cesium thallium iron fluoride CsTl2FeF6 [Fm-3m]; PBE+U; lattice constant a 9.489 Å